Simulation summary

## ordered SnHf₀.₅Ti₀.₅O₃ [Amm2, orthorhombic], +2.4% uniaxial strain along [001], other dimensions held
LAK results
mh* (harmonic average over directions): 0.549 mₑ

## ordered Mg₀.₂Zn₀.₈O [R3m, rhombohedral], -2% biaxial strain in the (10-10) plane
rigid-ion Morse (force field) results
energy relative to the unstrained structure: 5.058 meV per atom
mean in-plane stress σ∥ (positive = tensile): -3.424 GPa